Simulation summary

At the r²SCAN+rVV10 level, one H2 molecule on free-standing graphene with a 21.8° tilt boundary of pentagons and heptagons (remark: r2SCAN+rVV10 missed its lab check on the few such cases measured) shows an energy relative to the free gas (at the transition state for passing through) of 7.49 eV, an adsorption energy (in its physisorption well, negative if bound) of -0.048 eV and a barrier to pass through the sheet from its physisorption well of 7.54 eV.

At the optB88-vdW//rev-vdW-DF2 level, the reaction CH3CHCH2* → CH2CHCH2* + H* on Co/Si-terminated CoSi(100) precovered with 15.4 Si per nm² (1.17 nm² cell) (remark: the same calculation in rev-vdW-DF2 missed its lab check on clean surfaces' barriers; the surface itself rearranges; the barrier may be too high, as the path starts above the reactants' lowest state; the layer rearranges into a higher form than its reference, and a lower one may exist) shows an activation barrier from the adsorbed reactant of 1.75 eV.